DFT results

| Crystal | Symmetry | Theory | Result |
|---|---|---|---|
| tetragonal YOF | P4/nmm | r2SCAN meta-GGA | band edge's slope at 300 K (conduction edge at a fixed lattice) -0.55 meV/K; band edge's zero point shift (conduction edge at a fixed lattice) -241 meV; band edge's shift at 300 K (conduction edge at a fixed lattice) -332 meV |
| CuPt-ordered In₂AsP | - | r2SCAN meta-GGA | band edge's slope at 300 K (valence edge at a fixed lattice) 0.15 meV/K; band edge's zero point shift (valence edge at a fixed lattice) 20 meV; band edge's shift at 300 K (valence edge at a fixed lattice) 54 meV |
| Hf₇ZrO₁₆ | P1 | r2SCAN meta-GGA | band edge's slope at 300 K (valence edge at a fixed lattice) 0.40 meV/K; band edge's zero point shift (valence edge at a fixed lattice) 259 meV; band edge's shift at 300 K (valence edge at a fixed lattice) 323 meV |
| ZnAlPS | R3m | r2SCAN meta-GGA | band edge's slope at 300 K (conduction edge at a fixed lattice) -0.23 meV/K; band edge's zero point shift (conduction edge at a fixed lattice) -53 meV; band edge's shift at 300 K (conduction edge at a fixed lattice) -98 meV |